Formula & Case & Method & Remark & Core-level O 1s binding energy (from the vacuum level of the adsorbate-free surface, calibrated to one measured line) [eV] & Core-level O 1s binding-energy shift (relative to the substrate's own line) [eV] & Initial-state part of the O 1s shift (relative to the substrate's own line) [eV] & Final-state (screening) part of the O 1s shift (relative to the substrate's own line) [eV] \\
\hline
hydroxylated α-cristobalite SiO$_{2}$(101) (single silanols, 4.9 OH/nm²) & surface O atom (bonded to Si, and to Ru of the adsorbate; accepting an H bond from O; 0.5 Å below the adsorbate-free surface's top heavy atom) beside the adsorbed product of the step O-H* + Ru(EtCp)(dmpd) → O-Ru(EtCp)* + Hdmpd (dmpd = 2,4-dimethylpentadienyl), θ = 0.61 nm⁻² & r2SCAN ΔSCF on r2SCAN+rVV10 geometries & its lab check passed, but had no case like this; the product may have lower forms & 535.80 & -2.17 & -1.26 & -0.91 \\